Simulation summary

HSE06-D3(BJ)//r2SCAN+rVV10 predicts that the etch step (*O)2SiF(OH) + HF(g) + H2O(g) → (*O)SiF2(OH) + *OH + H2O(g) (HF breaking the Si-O back bond, with H2O as the proton's relay) on α-quartz SiO2(0001) with 9.7 geminal silanols per nm² (1.44 nm² cell) (remark: not checked against measurements) has a total adsorption energy of both molecules before reaction, negative if bound of -0.95 eV, an energy change of reaction, separated reactants to products after desorption of 0.44 eV, a best-site net reaction energy including product desorption, relative to the separated reactants of -0.22 eV and an energy of the adsorbed products relative to the separated reactants, before desorption of -0.15 eV.